r2SCAN molecular dynamics predicts that the recoil ejection of Ga(OH) from the surface of GaN(10-10), with one OH on each top Ga and one H on each top N (kick along the outward normal to the group Ga(OH) as a whole, which has 3 Ga-N bonds to the surface and whose Ga lies 2.15 Å below the highest atom, 0.99 nm² cell at 0 K, one trajectory after a recoil of 12.06 eV) has a kinetic energy of Ga(OH) along the surface normal at t = 139.3 fs of 0.89 eV.